First-principles data

[r2SCAN+rVV10] Ag2ZnSiS4 (space group Pc): volume = 20.5 Å3/atom